Computed values

Task: estimate the r²SCAN+rVV10 result for Bi<sub>3</sub>PdBa<sub>2</sub> (space group Pmm2, orthorhombic).
Answer: average Bader charge of Ba 1.30 e, average Bader charge of Pd -0.72 e and average Bader charge of Bi -0.63 e

Task: estimate the DFT-r2SCAN result for IrRuF<sub>6</sub> (space group P312, trigonal).
Answer: average Bader charge of Ru 1.82 e, average Bader charge of Ir 1.81 e and average Bader charge of F -0.60 e

Task: estimate the r²SCAN+rVV10 result for IrLa<sub>6</sub>P<sub>2</sub>Se<sub>3</sub> (space group C2/m, monoclinic).
Answer: average Bader charge of La 1.62 e, average Bader charge of Ir -1.89 e, average Bader charge of P -1.82 e and average Bader charge of Se -1.39 e

Q: What does DFT-r2SCAN give for AgMnBaAs<sub>2</sub> (space group I-4m2, tetragonal)?
A: The average Bader charge of Ba is 1.37 e, the average Bader charge of Mn is 0.86 e, the average Bader charge of Ag is -0.10 e and the average Bader charge of As is -1.07 e.